compound & space group & functional & computed excess of the least direct gap over the band gap in GLLB-SC [eV] \\
\hline
cubic ZnS & - & GLLB-SC & 0.00 \\
orthorhombic Cs$_{2}$HfO$_{3}$ & Cmcm & GLLB-SC & 0.01 \\
monoclinic In$_{2}$ZrI$_{6}$ & P2$_{1}$/c & GLLB-SC & 0.04 \\
cubic Y$_{3}$Au$_{3}$Sb$_{4}$ & I$\bar{4}$3d & GLLB-SC & 0.14 \\